{"compound": "Sr2CdO3", "space_group": "P-3m1", "method": "hybrid DFT (HSE06)", "theoretical min. direct gap [eV]": 3.664}
{"compound": "BaSrLaCa3", "space_group": "I4/mmm", "method": "PET-OMat-S (machine-learned potential)", "bulk modulus [GPa]": 15}
{"compound": "SrRhP", "space_group": "P-6m2", "method": "PBEsol+DMFT", "long-time d-shell moment in the paramagnet (maximum over sites) [μB]": 0.102, "highest instantaneous on-site magnetic moment of the d electrons [μB]": 1.124, "quasiparticle mass enhancement 1/Z": 1.095}
{"compound": "SrMg2Sn2", "space_group": "I4/mmm", "system": "+2.4% axial strain in the [110] direction", "method": "DFT (PBEsol)", "minimum optical phonon frequency ω_min at the Γ point (imaginary modes negative) [1/cm]": 34.90}